Simulation summary

At the HSE level, Al substituting for Ga (site 2 of 3) in Mg2NiGa8 in Cmmm (1 in 24) shows a density of states N(E) averaged over approximately EF ± 0.4 eV of 0.303 states/eV per atom.
According to BEEF-vdW, bismuth incorporated on the tellurium sublattice in Cu2KNaTe2 in P-3m1, no. 164 (sublattice concentration 1/8) (remark: doubtful) has a total magnetic moment per cell of 0.481 Bohr magnetons and a maximum local spin moment of 0.079 Bohr magnetons.
At the MS-B86bl level, a neutral Ir-on-Zr antisite in Zr3IrCoNiAl3 in P3 (27-atom cell, from the pure elements) (remark: doubtful: it includes the strain energy of another functional's geometry) shows a ΔEf of 1.5 eV.
At the HSE level, a neutral indium-on-lanthanum antisite defect (10-fold site) in GeIn4La3 in I4/mcm, no. 140 (relative to the pure elements, supercell of 32 atoms) (remark: doubtful: it includes the strain energy of another functional's geometry) shows a ΔEf of 2.7 eV.
At the r²SCAN+D3(BJ) level, a neutral hafnium-on-selenium antisite defect (site 3 of 5) in Hf4Se10Ta in P-3m1, no. 164 (45 atoms per supercell) shows a density of states N(E) averaged over approximately EF ± 0.4 eV of 0.377 states/eV per atom.
At the DFT-LDA level, AsNiZn (001) in P4/nmm, no. 129 (d_slab = 16.6 Å) shows a density of states N(E) averaged over approximately EF ± 0.2 eV of 0.529 states/eV per atom.
At the r²SCAN+SOC level, germanium incorporated on the silicon sublattice (site 4 of 4) in IrNb4Pd3Si4 in Pm, no. 6 (sublattice concentration 1/8) shows a density of states N(E) averaged over approximately EF ± 0.4 eV of 0.500 states/eV per atom.
According to BEEF-vdW, Al2Cu5 (0001) in R-3m, no. 166 (d_slab = 14.3 Å) has a density of states N(E) averaged over approximately EF ± 0.2 eV of 0.358 states/eV per atom.
According to PET-OMAD-S (machine-learned potential), As4Ba2In2Sr (010) in C2/m, no. 12 (d_slab = 6.5 Å) has a surface energy per unit area of 0.6 J/m2.
At the MS-PBEl level, zinc incorporated on the germanium sublattice in scheelite GeO4Zr (sublattice concentration 1/4) shows a calculated largest energy gap near the Fermi level of 3.813 eV and a calculated E_gap (HOMO-LUMO) of 0.000 eV.
According to DFT-LDA, the (10-10) surface of MgPb2S2Se in P-3m1 (14.0 Å film) has an electron affinity (EA) of 4.3 eV.
According to HSE, ScSeTe (010) in Cmcm, no. 63 (d_slab = 14.5 Å) has a calculated Eg of 0.0 eV.